Computed values

crystal  system  theory  remark  E_onset (O K-edge, σ = 0.25 Mb) [eV]  O K-edge absorption centroid position in the 528–548 eV window [eV]  oxygen K-shell absorption peak energy E_p (only peak) [eV]
InGaZnO4 with an amorphous structure  mean spectrum of 8 random O atoms, quenched structure 7, no defects, broadening of 1 eV, energy axis shifted so the ZnO peak matches experiment  r2SCAN with half a core hole  such values missed their lab check; a learned potential made the glass  532.06  539.02  538.3